Computed values

a CuInP2S6-type monolayer of AgInP2Se6, relaxed from a polar start, dipole pointing down; r²SCAN+rVV10 (remark: not checked against measurements; it has no polar well); thickness from atomic positions (z_max − z_min): 3.53 Å; step in the planar-averaged electrostatic potential, upper vacuum minus lower: -0.001 V
CdS (P63mc), wurtzite structure, in tension along [0001], other stresses relaxed; HSE06 on r²SCAN geometries (remark: on a coarse k-mesh that may miss the band edges); bandgap at the r2SCAN peak stress: 1.31 eV
NiAl (Pm-3m, no. 221), Sn diffusion via vacancies, starting from an Sn_Ni–V_Ni pair, whose minimum-energy arrangement puts Sn on the Al sublattice; PBEsol on r²SCAN geometries (remark: not checked against measurements; the host rearranges differently round the pair and the lone vacancy); vacancy–solute binding energy, positive for attraction: 0.63 eV
pristine (110) facet of AlAs, reaction Sb(CH3)3(g) → Sb(CH3)2* + CH3* (dissociative adsorption; Sb(CH3)2 goes to the As atom and CH3 to the Al atom) at two bonded surface atoms (bare Al and bare As), A_cell = 1.36 nm²; r²SCAN+rVV10; ZPVE correction to ΔE‡ referenced to the adsorbed reactants: -0.08 eV; ΔE_ZPE of the TS, referenced to infinitely separated reactants: -0.03 eV; zero-point energy correction to the adsorption energy before reaction: 0.05 eV; ΔZPE of reaction from the separated reactants to the product: 0.01 eV
a free-standing (001) film of 6 cation layers cut from monoclinic (P21/c) ZrO2, 2×1 cell, bare, doped with 2 Y for Zr and 1 O vacancy per 54 Å² cell, dopants in the second cation layer; PBEsol on r²SCAN+rVV10 geometries (remark: not checked against measurements; includes a lasting rearrangement of the host); dopant formation energy with bixbyite Y2O3 as source and monoclinic ZrO2 as sink: -0.084 eV per Y; vacuum-level step change ΔΔE_vac (doped minus undoped, dopant side minus opposite side): -0.51 eV
amorphous 1:3:2 indium-gallium-zinc oxide, O vacancy with one H 3.9 Å away (charge 0; as H on metal; the missing O was bonded to 2 Ga and 1 Zn; the metals nearest to the vacant site are Zn at 1.4 Å, Ga at 1.9 Å, Ga at 2.3 Å, Zn at 3.1 Å and Zn at 3.7 Å); r²SCAN (remark: not checked against measurements; a learned potential made the glass; this form is never the stable one in HSE06); RMS field spread σ_B of the whole In, Ga and H EPR hyperfine pattern about its center of gravity: 53.6 mT; rms EPR linewidth ΔB_rms (whole pattern, In, Ga and H hyperfine structure, top-contributing nucleus left out): 4.1 mT; effective fraction of the ~170-atom cell over which the spin is delocalised (participation ratio): 0.044
first intermediate of Si–Ge bond scission in SiH2(GeH3)-GeH3 (SiGe cluster model) by HF in water, 6 further explicit waters, etchant at 1 mol/L, associative path; at this point: adduct; ωB97M-V/SMD//B3LYP-D4; WBI of the Si–Ge bond to the leaving group: 0.81; net atomic charge of the silicon centre from intrinsic atomic orbitals: 0.55 e; q_IAO(leaving Ge): 0.04 e; Wiberg bond index of the newly formed Si–F bond: 0.26
bare (0001)-oriented Ru, band of the scissor of CH2 bonded to N and Ru (mixed with the umbrella of CH3 bonded to N; one mode per cell) at the reacting site after the step NMe2* → MeN=CH2* + H* (earlier: NMe2 is adsorbed alone), 1.0 nm² per periodic cell; GGA-PBEsol (remark: not checked against measurements; the product may have lower forms); IR band intensity per simulation cell (electric field along the surface normal): 3.2 km/mol
a-InGaO (In:Ga = 1:1), Ga atom (bonded to 5 O; 3.47 Å from the defect) at an O vacancy (charge 0; the missing O was bonded to 3 In and 1 Ga; nearest metals Ga at 1.5 Å, In at 2.0 Å, In at 2.4 Å, In at 2.5 Å and Ga at 3.5 Å); r²SCAN (remark: not checked against measurements; a learned potential made the glass; with the core hole its sign may differ); initial-state Ga 1s core-level binding energy shift relative to the Ga average in the defect-free film: -0.45 eV; initial-state Ga 1s core-level binding energy shift relative to the same atom in the defect-free structure: -0.04 eV
gaseous SbCl2(OiPr), name: dichloro(isopropoxo)antimony; binary-encounter-Bethe (BEB) theory on Hartree-Fock orbitals with an ωB97M-V threshold (remark: not checked against measurements); total EI cross section (12 eV): 0.322 Å²; total EI cross section (15 eV): 2.04 Å²; total EI cross section (20 eV): 6.41 Å²; total EI cross section (30 eV): 12.7 Å²; total EI cross section (50 eV): 17.9 Å²; total EI cross section (70 eV): 19.0 Å²
Cu2O (Pn-3m), vacancy of Cu, net spin 1 μB at charge 0 and 0 μB at charge -1, in a metastable form at charge 0; HSE06 (remark: such values missed their lab check); photoluminescence linewidth at 0 K for recombination of a conduction-band electron with the defect in charge state 0: 0.13 eV; emission FWHM at 0 K for hole capture in charge state -1: 0.13 eV
ZnTe:I (F-43m, N_I = 2.8×10²⁰ cm⁻³, 1.56% of Te sites), periodic doping, neutral charge state, lattice vectors held at pristine r2SCAN+rVV10 values, SOC off; LAK on r²SCAN geometries (remark: not checked against measurements; the sampled k-points may miss some valleys); Fermi level position above the CBM: 0.404 eV